DFT results

formula  space group  method  result
C₆H₁₂O₄S  #4  r2SCAN+rVV10  stiffness coefficient c46 -0.6 GPa
Ba₆MgIn₅  #65  r²SCAN  stiffness coefficient c11 47.0 GPa; stiffness coefficient c12 3.0 GPa; stiffness coefficient c13 18.1 GPa; stiffness coefficient c22 46.3 GPa; stiffness coefficient c23 17.8 GPa; stiffness coefficient c33 32.0 GPa
TiNb2Bi  Cmcm  r²SCAN  stiffness coefficient c11 166 GPa; stiffness coefficient c12 71.8 GPa; stiffness coefficient c13 76.9 GPa; stiffness coefficient c22 195 GPa; stiffness coefficient c23 92.1 GPa; stiffness coefficient c33 162 GPa
Gd₂Mo₄O₁₅  #2  r²SCAN  stiffness coefficient c11 89.2 GPa; stiffness coefficient c12 39.3 GPa; stiffness coefficient c13 43.2 GPa; stiffness coefficient c22 112 GPa; stiffness coefficient c23 41.7 GPa; stiffness coefficient c33 125 GPa
MgRh₂Zn  #123  r²SCAN  stiffness coefficient c11 270 GPa; stiffness coefficient c12 83.9 GPa; stiffness coefficient c13 125 GPa; stiffness coefficient c33 225 GPa; stiffness coefficient c44 95.4 GPa; stiffness coefficient c66 52.6 GPa
CsHg  #2  r²SCAN  stiffness coefficient c45 -0.1 GPa; stiffness coefficient c46 0.1 GPa; stiffness coefficient c56 -1.5 GPa
Sc₃MgGa  #63  r²SCAN  stiffness coefficient c11 127 GPa; stiffness coefficient c12 56.1 GPa; stiffness coefficient c13 12.9 GPa; stiffness coefficient c22 75.1 GPa; stiffness coefficient c23 57.4 GPa; stiffness coefficient c33 128 GPa
Zr₂TiPd₄P₄  #6  r²SCAN  stiffness coefficient c46 -1.0 GPa